Simulation summary

We ran PBE on Fe2LuSi2 (I4/mmm) and found that its density of states within about 0.2 eV of the Fermi level is 0.981 states/eV per atom.